InGaZnO4 (amorphous), O atom (bonded to 1 Ga and 2 Zn at 1.82 to 1.98 Å), sample 1, generated by quenching, no defect introduced
functional: LAK on r²SCAN geometries
remark: such values missed their lab check; a learned potential made the glass
quadrupole coupling C_Q of ¹⁷O: 4.46 MHz